Q: What does transition-state theory on r²SCAN+rVV10 give for the reaction Si-C + HCl → Si-Cl + H-C of one molecule with one Si-C bond in hydrogen-free a-SiOC containing 9 at.% carbon (Si42C10O64 cell) (at one 1.89 Å bond picked as typical, with the attacked Si bonded to 2 O and 2 C, and the leaving C to 4 Si at angles of 82°, 112° and 120° to the bond) (remark: not checked against measurements; the glass is a bond-switching model; no tunnelling or back reaction)?
A: The log10 of the prefactor in s⁻¹ (including the zero-point term, 25 °C) is 13.0, the log10 of the rate constant in s⁻¹ (once the molecule is beside the bond, 400 °C) is -11.8, the log10 of the rate per bond in s⁻¹ (in equilibrium with the gas at 1 bar, 400 °C) is -15.4, the log10 of the prefactor in s⁻¹ (including the zero-point term, 400 °C) is 12.3, the log10 of the rate constant in s⁻¹ (once the molecule is beside the bond, 900 °C) is -1.7 and the log10 of the rate per bond in s⁻¹ (in equilibrium with the gas at 1 bar, 900 °C) is -6.3.

Task: estimate the transition-state theory on r²SCAN+rVV10 result for the reaction Se-Se + CH3OH → Se-OCH3 + H-Se of one molecule with one Se-Se bond in amorphous phase of GeSe2 (at one 2.36 Å bond picked for a low transition state, with the attacked Se bonded to 1 Ge and 1 Se, and the leaving Se to 1 Se and 1 Ge at an angle of 101° to the bond) (remark: not checked against measurements; a learned potential made the glass; a higher saddle may lie on the way; no tunnelling or back reaction).
Answer: log10 of the prefactor in s⁻¹ (including the zero-point term, 25 °C) 14.2, log10 of the rate constant in s⁻¹ (once the molecule is beside the bond, 400 °C) 0.1, log10 of the rate per bond in s⁻¹ (in equilibrium with the gas at 1 bar, 400 °C) -5.4, log10 of the prefactor in s⁻¹ (including the zero-point term, 400 °C) 12.8, log10 of the rate constant in s⁻¹ (once the molecule is beside the bond, 900 °C) 5.1 and log10 of the rate per bond in s⁻¹ (in equilibrium with the gas at 1 bar, 900 °C) -1.3